First-principles data

crystal; space group; system; method; result
(10-10) Rh₂NiZn₃ surface; P-3m1; 3.6 Å thick; DFT-r2SCAN; "mean distance to the nearest neighbour 2.427 Å; distance between the film's outermost nuclei 2.692 Å; shortest distance between two atoms 2.357 Å"
Mo₃VSe₅Te₃; Pm; -; r²SCAN+D3(BJ); formation energy -0.6 eV/atom